Simulation summary

According to PET-OMat-S (machine-learned potential), tetragonal YSc2InN4 (I4/mmm) has a V/N of 12.8 A^3/atom.